zinc-blende GaAs in F-43m, +2% biaxial strain in the (110) plane / CHGNet 0.3.0 (machine-learned potential) / energy relative to the unstrained cell: 2.093 meV/atom / mean in-plane stress, positive in tension: 0.920 GPa
TlGaSeTe in P3m1, -2.4% biaxial strain in the (0001) plane / PBE+D3(BJ) / energy relative to the unstrained cell: 6.215 meV/atom / mean in-plane stress, positive in tension: -1.496 GPa
Cd<sub>3</sub>SeTe<sub>2</sub> in Imm2, +1.2% shear strain between [010] and [100] / PET-MAD-S 1.6+D3(BJ) (machine-learned potential) / energy relative to the unstrained cell: 0.091 meV/atom / shear stress: 0.080 GPa
Sn<sub>2</sub>GeTe<sub>3</sub> in P-3m1, -1% biaxial strain in the (0001) plane / PBEsol (remark: doubtful) / energy relative to the unstrained cell: 1.214 meV/atom